{"compound": "Na15Sn4", "space_group": "No. 220", "method": "r2SCAN", "E_f [eV per atom]": -0.21}
{"compound": "SrGa7", "space_group": "No. 123", "method": "r2SCAN", "E_f [eV per atom]": -0.29}
{"compound": "Pt3Ga5As", "space_group": "No. 119", "method": "PBEsol", "E_f [eV per atom]": -0.54}
{"compound": "low-cristobalite AlPO4", "expt.": "AlPO4 (phase not stated): formation enthalpy = -1733.8 kJ/mol (single crystal, 298 K)", "method": "r2SCAN", "E_f [eV per atom]": -2.85}
{"compound": "Tl3AsTe3", "space_group": "R3m", "method": "r2SCAN+rVV10", "E_f [eV per atom]": -0.17}
{"compound": "LiSn2As3", "space_group": "No. 36", "method": "r2SCAN", "E_f [eV per atom]": -0.26}
{"compound": "KPd2P2", "space_group": "No. 123", "method": "r2SCAN", "E_f [eV per atom]": -0.48}
{"compound": "FeIr7", "space_group": "No. 225", "method": "r2SCAN", "E_f [eV per atom]": -0.07}
{"compound": "TaNiPt2", "space_group": "No. 139", "method": "r2SCAN+rVV10", "E_f [eV per atom]": -0.69}
{"compound": "NaAl(AsO4)F", "space_group": "No. 15", "method": "r2SCAN", "E_f [eV per atom]": -2.45}
{"compound": "InGaS2", "space_group": "R3m", "method": "r2SCAN", "E_f [eV per atom]": -0.70}
{"compound": "KTa3S6", "space_group": "No. 189", "method": "vdW-DF3-opt2", "E_f [eV per atom]": -1.28}
{"compound": "ScTeI", "space_group": "No. 59", "method": "r2SCAN+D4", "E_f [eV per atom]": -1.44}
{"compound": "Li3MgPb4", "space_group": "No. 229", "method": "r2SCAN", "E_f [eV per atom]": -0.26}
{"compound": "La2Ni2Sn", "space_group": "Cmmm", "method": "r2SCAN", "E_f [eV per atom]": -0.52}
{"compound": "Tl3Bi", "space_group": "No. 166", "method": "r2SCAN", "E_f [eV per atom]": 0.01}
{"compound": "layered hexagonal AlN", "space_group": "P63/mmc", "expt.": "AlN (P63mc): formation enthalpy = -76.5 kcal/mol (298 K)", "method": "r2SCAN+rVV10", "E_f [eV per atom]": -1.57}
{"compound": "Ca4AsCl5", "space_group": "R-3m", "method": "r2SCAN", "E_f [eV per atom]": -2.44}
{"compound": "CaB2O4", "space_group": "No. 5", "expt.": "CaB2O4 (Pbcn): formation enthalpy = -2027.1 kJ/mol, or -3.0014 eV/atom (298 K)", "method": "r2SCAN", "E_f [eV per atom]": -2.90}
{"compound": "AgInSnS4", "space_group": "No. 74", "method": "r2SCAN", "E_f [eV per atom]": -0.56}
{"compound": "BaAg2Tl", "space_group": "No. 12", "method": "PBEsol", "E_f [eV per atom]": -0.21}
{"compound": "Na2PtS2", "space_group": "Cmc21", "method": "HSE06", "E_f [eV per atom]": -1.01}
{"compound": "SrPt2Ga2", "space_group": "No. 129", "method": "r2SCAN", "E_f [eV per atom]": -0.94}
{"compound": "Zn4InGaO7", "space_group": "No. 194", "method": "r2SCAN+rVV10", "E_f [eV per atom]": -1.81}
{"compound": "InOBr", "space_group": "No. 129", "method": "vdW-DF3-opt2", "E_f [eV per atom]": -1.13}
{"compound": "Cs2LiLaI6", "space_group": "I4/m", "method": "r2SCAN+rVV10", "E_f [eV per atom]": -1.71}
{"compound": "KSn3SbTe5", "space_group": "R3m", "method": "r2SCAN+rVV10", "E_f [eV per atom]": -0.42}
{"compound": "ordered NaBr0.2Cl0.8", "space_group": "No. 166", "method": "r2SCAN", "E_f [eV per atom]": -2.04}
{"compound": "Hf2ZrS6", "space_group": "No. 162", "method": "r2SCAN", "E_f [eV per atom]": -1.80}
{"compound": "Ba4NiAu", "space_group": "No. 26", "method": "PBEsol", "E_f [eV per atom]": -0.21}
{"compound": "ordered Rb0.5Na0.5GeI3", "space_group": "No. 1", "method": "r2SCAN", "E_f [eV per atom]": -0.81}
{"compound": "BaSrPt", "space_group": "No. 62", "system": "spin-paired calculation", "method": "r2SCAN", "E_f [eV per atom]": -0.69}